DFT results

W3Cu2Al3 (space group P3m1)
functional: r2SCAN
electrical resistivity at 300 K: 81.6 uOhm cm

Y4Ga2Al (space group R-3m)
functional: PBEsol
remark: doubtful
electrical resistivity at 300 K: 178.8 uOhm cm

RuRhAl2 (space group Fm-3m)
functional: r2SCAN
electrical resistivity at 300 K: 2.7 uOhm cm

ordered V2Ge0.5Si0.5N (space group P-6m2)
functional: PBEsol
electrical resistivity at 300 K: 38.7 uOhm cm